Calculated properties

Q: What does r2SCAN+rVV10 give for an anatase TiO$_2$ supercell of 8 formula units with 3 Ga and 3 Ta substituting for Ti (P1, one SQS, σ$_{ij}$ = 0) (remark: not checked against measurements)?
A: The mean distance between tantalum and its coordinating neighbours is 1.964 Å, the effective coordination number of Ta is 5.7, the mean distance between titanium and its coordinating neighbours is 1.935 Å, the effective coordination number of Ti is 5.6, the mean distance between gallium and its coordinating neighbours is 1.892 Å and the effective coordination number of Ga is 4.4.